Compound, Symmetry, Theory, Result
AcCrTeO6, "P312, trigonal", r2SCAN+U, "electrons per atom (filled shells, Cr 3d) 4.1; band centre from the valence band top (filled shells, Cr 3d) -1.86 eV; electrons per atom (filled shells, Ac 6d) 0.9; band centre from the valence band top (filled shells, Ac 6d) -3.64 eV; electrons per atom (filled shells, Ac 5f) 0.4; band centre from the valence band top (filled shells, Ac 5f) -2.97 eV"
Li2PmCoH8, P-3m1, r2SCAN, hole mass (in the ab plane) 0.22 m_e; hole mass (along c) 4.5 m_e